## InGa2AlSe6 [#146], -3% strain applied along the [0001] axis
DFT-PBEsol results
average transverse strain: 0.791 %

## BiPd [#194], +0.8% strain applied along the [1-100] axis
DFT-PBEsol results
average transverse strain: -0.334 %